When cubic MgTb (#221) is calculated with DFT-r2SCAN, the B0 is 40 GPa.

We ran DFT-r2SCAN on C15 Co2Hf (#227) and found that its B0 is 184 GPa. Experimentally, Co2Hf (Fd-3m) has a bulk modulus of 167 GPa.

We ran DFT-r2SCAN on tetragonal AgNa3Cl4 (#139) and found that its B0 is 32 GPa.

We ran DFT-r2SCAN on tetragonal Ga4CuTi5 (#123) and found that its B0 is 128 GPa.